amorphous InGaZnO4 of low density (4.75 g/cm³), O atom (neighbours Zn at 1.89 Å (which has 3 O), In at 2.10 Å (4 O), In at 2.13 Å (5 O); 2.67 Å from the defect) at an O vacancy holding two H (charge +1; as H2; the missing O was bonded to 2 In, 1 Ga and 1 Zn; nearest metals Zn at 2.2 Å, Ga at 2.3 Å, In at 2.6 Å, In at 2.6 Å and Ga at 3.2 Å) by HSE06 on r²SCAN geometries (remark: a learned potential made the glass; this form is never the stable one in HSE06) -> atomic s spin population ρ_s in the PAW sphere 0.007 electrons, p-orbital spin population in the atom's PAW sphere 0.055 electrons
amorphous In-Ga-Zn oxide (In:Ga:Zn = 1:3:2), Zn atom (neighbours O at 1.93, 1.96 and 1.98 Å; nearest metal Ga at 2.91 Å; 2.03 Å from the defect) at an O vacancy (charge +1; the missing O was bonded to 2 Ga and 1 Zn; nearest metals Ga at 1.9 Å, Zn at 2.0 Å, Ga at 2.2 Å, Ga at 3.7 Å and Zn at 3.9 Å) by DFT (r2SCAN) (remark: a learned potential made the glass; this form is never the stable one in HSE06) -> atomic s spin population ρ_s in the PAW sphere 0.027 electrons, p-orbital spin population in the atom's PAW sphere 0.031 electrons, spin-up minus spin-down d occupation in the atom's PAW sphere 0.004 electrons
amorphous indium gallium zinc oxide with an atomic ratio of In:Ga:Zn = 1:1:2, H atom (neighbours Zn at 1.67 Å (which has 4 O), Zn at 1.71 Å (4 O); nearest O at 2.35 and 2.45 Å) at interstitial H (charge 0; as H on metal; nearest metals Zn at 1.7 Å, Zn at 1.7 Å, Ga at 2.7 Å, Zn at 3.1 Å and In at 3.2 Å) by DFT (r2SCAN) (remark: a learned potential made the glass; the structure isn't a minimum in HSE06; this form is never the stable one in HSE06) -> atomic s spin population ρ_s in the PAW sphere 0.143 electrons
amorphous In-Ga-O with In:Ga = 1:5, O atom (neighbours Ga at 1.89 Å (which has 3 O), Ga at 1.91 Å (4 O), Ga at 2.04 Å (5 O); 2.72 Å from the defect) at an O vacancy holding one H (charge 0; as H on metal; the missing O was bonded to 3 Ga; nearest metals Ga at 1.8 Å, Ga at 2.0 Å, Ga at 2.7 Å, Ga at 3.1 Å and Ga at 3.4 Å) by DFT (r2SCAN) (remark: a learned potential made the glass; this form is never the stable one in HSE06) -> atomic s spin population ρ_s in the PAW sphere 0.010 electrons, p-orbital spin population in the atom's PAW sphere 0.058 electrons
amorphous Ga-Zn-O with Ga:Zn = 1:2, Zn atom (neighbours O at 1.98, 2.03, 2.05, 2.12 and 2.27 Å; H at 1.72 Å; nearest metal Zn at 2.73 Å; 1.72 Å from the defect) at interstitial H (charge 0; as H on metal; nearest metals Zn at 1.7 Å, Ga at 1.9 Å, Ga at 2.7 Å, Zn at 2.9 Å and Ga at 2.9 Å) by DFT (r2SCAN) (remark: a learned potential made the glass; the structure isn't a minimum in HSE06; this form is never the stable one in HSE06) -> atomic s spin population ρ_s in the PAW sphere -0.008 electrons, p-orbital spin population in the atom's PAW sphere -0.001 electrons, spin-up minus spin-down d occupation in the atom's PAW sphere 0.071 electrons
amorphous Ga-Zn-O with Ga:Zn = 1:5, Zn atom (neighbours O at 1.90, 1.94, 2.04 and 2.16 Å; nearest metal Zn at 3.15 Å; 5.84 Å from the defect) at an O vacancy holding one H (charge 0; as H on metal; the missing O was bonded to 5 Zn; nearest metals Zn at 2.0 Å, Zn at 2.2 Å, Zn at 2.2 Å, Zn at 2.4 Å and Zn at 2.4 Å) by HSE06 on r²SCAN geometries (remark: a learned potential made the glass; it may ionize in a larger cell; this form is never the stable one in HSE06) -> atomic s spin population ρ_s in the PAW sphere 0.005 electrons, p-orbital spin population in the atom's PAW sphere 0.002 electrons, spin-up minus spin-down d occupation in the atom's PAW sphere 0.001 electrons
amorphous indium gallium zinc oxide with an atomic ratio of In:Ga:Zn = 5:1:6, H atom (neighbours Zn at 1.63 Å (which has 3 O), Zn at 1.76 Å (4 O); nearest O at 2.37 and 2.42 Å) at interstitial H (charge 0; as H on metal; nearest metals Zn at 1.6 Å, Zn at 1.8 Å, Zn at 2.4 Å, Zn at 3.2 Å and Zn at 3.3 Å) by HSE06 on r²SCAN geometries (remark: a learned potential made the glass; the structure isn't a minimum in HSE06; this form is never the stable one in HSE06) -> atomic s spin population ρ_s in the PAW sphere 0.103 electrons
amorphous indium gallium zinc oxide with an atomic ratio of In:Ga:Zn = 1:2:1, Ga atom (neighbours O at 1.83, 1.85 and 1.89 Å; H at 1.60 Å; nearest metal Ga at 3.17 Å; 1.6 Å from the defect) at an O vacancy holding one H (charge 0; as H on metal; the missing O was bonded to 1 In, 2 Ga and 1 Zn; nearest metals Ga at 1.7 Å, In at 1.8 Å, Ga at 2.1 Å, Zn at 2.6 Å and Zn at 3.6 Å) by LAK on r²SCAN geometries (remark: a learned potential made the glass; this form is never the stable one in HSE06) -> atomic s spin population ρ_s in the PAW sphere 0.026 electrons, p-orbital spin population in the atom's PAW sphere 0.038 electrons, spin-up minus spin-down d occupation in the atom's PAW sphere 0.005 electrons
amorphous In-Ga-Zn oxide (In:Ga:Zn = 1:3:6), Zn atom (neighbours O at 1.94, 1.94 and 1.97 Å; nearest metal Ga at 2.62 Å; 5.56 Å from the defect) at an O vacancy holding one H (charge 0; as H on metal; the missing O was bonded to 2 Ga and 2 Zn; nearest metals Zn at 1.8 Å, Zn at 2.2 Å, Ga at 2.7 Å, Ga at 3.1 Å and Ga at 3.4 Å) by LAK on r²SCAN geometries (remark: a learned potential made the glass; this form is never the stable one in HSE06) -> atomic s spin population ρ_s in the PAW sphere 0.027 electrons, p-orbital spin population in the atom's PAW sphere 0.031 electrons, spin-up minus spin-down d occupation in the atom's PAW sphere 0.024 electrons
amorphous In-Zn oxide (In:Zn = 1:1), In atom (neighbours O at 2.15, 2.21, 2.30 and 2.31 Å; nearest metal Zn at 3.13 Å; 2.02 Å from the defect) with the most spin in its sphere at an O vacancy (charge +1; the missing O was bonded to 2 In and 1 Zn; nearest metals In at 2.0 Å, Zn at 2.1 Å, In at 2.3 Å, In at 3.1 Å and Zn at 3.8 Å) by DFT (r2SCAN) (remark: a learned potential made the glass; it may ionize in a larger cell; this form is never the stable one in HSE06) -> atomic s spin population ρ_s in the PAW sphere 0.158 electrons, p-orbital spin population in the atom's PAW sphere 0.078 electrons, spin-up minus spin-down d occupation in the atom's PAW sphere 0.001 electrons
amorphous Ga-Zn-O with Ga:Zn = 1:1, O atom (neighbours Ga at 1.85 Å (which has 4 O), Zn at 2.02 Å (4 O), Zn at 2.05 Å (4 O), Zn at 2.15 Å (5 O); 2.3 Å from the defect) at interstitial H (charge 0; as H on metal; nearest metals Zn at 1.8 Å, Zn at 1.9 Å, Ga at 2.5 Å, Ga at 3.2 Å and Zn at 3.5 Å) by DFT (r2SCAN) (remark: a learned potential made the glass; the structure isn't a minimum in HSE06; this form is never the stable one in HSE06) -> atomic s spin population ρ_s in the PAW sphere 0.006 electrons, p-orbital spin population in the atom's PAW sphere 0.155 electrons
amorphous Ga-Zn oxide (Ga:Zn = 5:1), Ga atom (neighbours O at 1.84, 1.85, 1.88 and 1.88 Å; nearest metal Ga at 2.97 Å; 4.73 Å from the defect) at an O vacancy (charge +1; the missing O was bonded to 2 Ga and 1 Zn; nearest metals Ga at 1.9 Å, Ga at 2.0 Å, Zn at 2.5 Å, Ga at 3.0 Å and Ga at 3.2 Å) by LAK on r²SCAN geometries (remark: a learned potential made the glass; this form is never the stable one in HSE06) -> atomic s spin population ρ_s in the PAW sphere 0.003 electrons, p-orbital spin population in the atom's PAW sphere 0.004 electrons, spin-up minus spin-down d occupation in the atom's PAW sphere 0.001 electrons